Computed values

monoclinic GaAlO3 / r2SCAN+D3(BJ)-ATM / volume: 10 Å³ per atom